Simulation summary

Task: estimate the rev-vdW-DF2 result for the reaction Ru(C2H5)Cp(CO)2* → Ru(cyclo[CCHCHCHCH])(C2H5)(CO)2* + H* on Ru(0001) precovered with 10.1 O per nm² (1.59 nm² cell).
Answer: breaking C-H bond distance at the TS 1.69 Å, ν_imag of the transition state (magnitude, slab frozen) 838 cm⁻¹, net Bader charge of the adsorbate at the transition state 0.06 e and ΔZPE‡ (forward) -0.19 eV